Calculated properties

| Compound | Space group | Case | Functional | Result |
|---|---|---|---|---|
| HfNiS2 | No. 186 | temperature: 600, doping: 21 | a constant relaxation time in r2SCAN with spin-orbit coupling | Seebeck coefficient at 600 K and an electron concentration of 10²¹ cm⁻³ in the constant relaxation time approximation -170 uV/K; thermoelectric power for 10²¹ holes/cm³ at 600 K assuming a constant relaxation time 36 uV/K |
| BaCuFGe | No. 129 | - | DFT (PBEsol) | cell volume per atom 20.3 A^3/atom |